Calculated properties

With HSE06-D3(BJ) on r²SCAN+rVV10 geometries, we obtain for a parallel bilayer of SnSe2 on GaSe midway between AbbA BcA and AbbA CaB stacking (sites lettered from the bottom, anions in capitals, strained to a common lattice) (remark: not checked against measurements; sensitive to the layer spacing, which this method didn't relax) an E − E(AbbA BcA) of 24.88 meV per unit cell.